Computed values

Within PBE, hexagonal Mg2RbCsCl6 (P-6m2, no. 187) is found to have a formation enthalpy of -2.0 eV per atom. Within LDA, monoclinic Ni2Co3Si10 (C2/m, no. 12) is found to have a formation enthalpy of -0.6 eV per atom. Within PBE, orthorhombic NiPtV (Imm2, no. 44) is found to have a formation enthalpy of -0.4 eV per atom. Within SevenNet-0 (machine-learned potential), rhombohedral Ti3Hf4N7 (R-3m, no. 166) is found to have a formation enthalpy of -1.8 eV per atom. LaYGa2O6 (I-42m) was studied in LAK (remark: doubtful: it includes the strain energy of another functional's geometry), where its formation enthalpy equals -3.0 eV per atom. Within PBE, monoclinic MoNbTa2C3 (Pm, no. 6) (remark: doubtful: it includes the strain energy of another functional's geometry) is found to have a formation enthalpy of -0.5 eV per atom. Within PBEsol, SnGe3 (R3m) is found to have a formation enthalpy of 0.0 eV per atom. An atomically thin sheet of monoclinic MoW2S3Se3 (Cm, no. 8) (1 layer) was studied in MACE-MPA-0+D3(BJ) (machine-learned potential), where its formation enthalpy equals -0.7 eV per atom.